Calculated properties

Zn7CuO8 (P4/mmm) (+1% biaxial strain in the (110) plane) was studied in SevenNet-l3i5 (machine-learned potential), where its strain-induced change in total energy equals 1.585 meV per atom and its mean biaxial stress (tension positive) equals 2.524 GPa. Li2PbSnS2Se2 (P2) (-1.5% biaxial strain in the (001) plane) was studied in PBEsol, where its strain-induced change in total energy equals 1.674 meV per atom and its mean biaxial stress (tension positive) equals -0.717 GPa. CoPd4Ni2Cu (P4mm) (+2% biaxial strain in the (001) plane, other dimensions held) was studied in SevenNet-0 (machine-learned potential), where its strain-induced change in total energy equals 10.68 meV per atom and its mean biaxial stress (tension positive) equals 6.112 GPa. NiAgPd2In2 (P3m1) (+2% biaxial strain in the (11-20) plane) was studied in PET-MAD-S 1.6 (machine-learned potential), where its strain-induced change in total energy equals 6.935 meV per atom and its mean biaxial stress (tension positive) equals 3.239 GPa. Within N12, ZnGa2Se4 (Fd-3m) (-3% uniaxial strain along [110]) is found to have a strain-induced change in total energy of 5.205 meV per atom and an axial stress under uniaxial loading (tensile positive) of -2.506 GPa. Within CHGNet 0.3.0 (machine-learned potential), Sr2LaWO6 (C2/m) (+0.5% biaxial strain in the (001) plane) is found to have a strain-induced change in total energy of 0.228 meV per atom and a mean biaxial stress (tension positive) of 0.454 GPa. Within r²SCAN, Au2Ag2Ga (P4/mbm) (-2% uniaxial strain along [110]) (remark: doubtful) is found to have a strain-induced change in total energy of 1.502 meV per atom. Within MACE-MPA-0 (machine-learned potential), NiPdIn2 (Pmm2) (-0.5% biaxial strain in the (001) plane) is found to have a strain-induced change in total energy of 0.446 meV per atom and a mean biaxial stress (tension positive) of -0.861 GPa. Within PBEsol, NiAuSn8 (C222) (-3% biaxial strain in the (001) plane, other dimensions held) (remark: doubtful) is found to have a strain-induced change in total energy of 24.15 meV per atom. Within r²SCAN+rVV10, Ge (P43212) (-0.5% biaxial strain in the (001) plane) is found to have a strain-induced change in total energy of 0.585 meV per atom and a mean biaxial stress (tension positive) of -0.903 GPa. L12 Pd3Sn (+1.5% biaxial strain in the (111) plane) was studied in r²SCAN, where its strain-induced change in total energy equals 5.972 meV per atom and its mean biaxial stress (tension positive) equals 3.843 GPa. Within PBEsol, InGaAlSb3 (Cm) (+3% uniaxial strain along [001]) is found to have a strain-induced change in total energy of 4.332 meV per atom and an axial stress under uniaxial loading (tensile positive) of 1.556 GPa. Mg2TaN3 (C2/c) (+1.5% uniaxial strain along [010], other dimensions held) was studied in MACE-MPA-0 (machine-learned potential), where its strain-induced change in total energy equals 1.301 meV per atom and its axial stress under uniaxial loading (tensile positive) equals 2.238 GPa. K2NiF4-type Ca2GeO4 (I4/mmm) (+1.5% uniaxial strain along [110], other dimensions held) was studied in PET-OMAD-S+D3(BJ) (machine-learned potential), where its strain-induced change in total energy equals 2.013 meV per atom and its axial stress under uniaxial loading (tensile positive) equals 3.724 GPa. In4Al2Sb3As3 (P-4m2) (-1.2% biaxial strain in the (001) plane) was studied in PET-OMat-S (machine-learned potential), where its strain-induced change in total energy equals 1.865 meV per atom and its mean biaxial stress (tension positive) equals -0.818 GPa. Within PET-OMat-S (machine-learned potential), Ti2GaN (P63/mmc) (+0.75% uniaxial strain along [0001]) is found to have a strain-induced change in total energy of 0.538 meV per atom and an axial stress under uniaxial loading (tensile positive) of 1.728 GPa.